## HfRu$_{2}$IrO$_{8}$ (space group No. 10)
PBE results
remark: doubtful: it includes the strain energy of another functional's geometry
formation enthalpy: -1.50 eV per atom

## LuYNi$_{4}$Si$_{4}$ (space group No. 12), -0.75% isotropic strain within the (001) plane
SevenNet-l3i5 (machine-learned potential) results
strain energy: 1.303 meV atom⁻¹
avg. in-plane stress (+ = tension): -1.905 GPa

## InBNAs (space group No. 156)
rev-vdW-DF2 results
remark: doubtful
N(E) within ~0.2 eV of E$_{F}$: 0.319 states/eV per atom
⟨v$_{F}$⟩: 7.859 10⁵ m/s

## CdHgSSe (space group No. 156)
Stillinger-Weber (force field) results
remark: without LO-TO splitting
top zone-centre optical mode: 344 cm^-1